Simulation summary

MgHf2O5 (Cmcm) by MACE-MPA-0 (machine-learned potential) -> G$_{Hill}$ 63.00 GPa, Hill-averaged Young's modulus 163.3 GPa, Poisson's ratio (Hill) 0.296, longitudinal wave velocity of the polycrystalline aggregate 5.549 km s⁻¹, shear sound speed (polycrystalline) 2.988 km s⁻¹, θ$_{D}$ from the mean sound velocity 416.4 K
(010)-oriented double perovskite MgLa$_{2}$TiO$_{6}$ surface, t$_{film}$ = 8.5 Å by DFT-LDA -> ionization potential (IP) 6.07 eV
(100)-oriented LiBiSeTe surface (Pmn2$_{1}$), t$_{film}$ = 6.7 Å by rev-vdW-DF2 (remark: doubtful: it includes the strain energy of another functional's geometry) -> E$_{surf}$ 0.49 J m⁻²
portlandite CaH$_{2}$O$_{2}$, 2D sheet, 2 monolayers by PBE0@PBE -> CBM depth below vacuum 0.56 eV
ordered Sc$_{0.75}$Al$_{0.25}$N (R$\bar{3}$m), Hg substitutional on Al (HgAl), substitution level 1/4 by DFT (PBE) -> M$_{tot}$ per cell 0.938 μ_B, largest local spin magnetic moment μ$_{spin}$ 0.135 μ_B
MnP2SnS6 (C2) by DFT-LDA (remark: doubtful: it includes the strain energy of another functional's geometry) -> formation energy per atom -0.36 eV per atom
FeB-type TiSi (Pnma), (100) surface, 6.5 Å film by DFT (PBE) -> mean NN distance 2.448 Å, film thickness measured between the outermost atomic centers 4.844 Å, smallest interatomic separation 2.381 Å
(100)-oriented Pd$_{2}$Ni$_{5}$ surface (C2/m), t$_{film}$ = 4.0 Å by PET-OMat-S (machine-learned potential) -> E$_{surf}$ 2.04 J m⁻²
ordered Ga$_{0.5}$In$_{0.5}$As$_{0.25}$Sb$_{0.75}$ (Cm) by DFT (PBEsol) -> formation energy per atom -0.12 eV per atom
Ag$_{9}$Ga$_{2}$Sn (P$\bar{3}$m1) by DFT (PBEsol) (remark: doubtful) -> ΔE$_{mix}$ vs. Pm$\bar{3}$m Ag$_{3}$Ga and Pm$\bar{3}$m Ag$_{3}$Sn 5.897 meV/atom
BN (F-43m) by DFT-LDA -> calculated band gap 4.43 eV; vs experimental value: band gap = 6.4 eV (cubic)
ZnTe (F-43m), Se substituting for Te, 1 in 16 by MACE-MPA-0 (machine-learned potential) -> substitution energy E$_{sub}$ -0.32 eV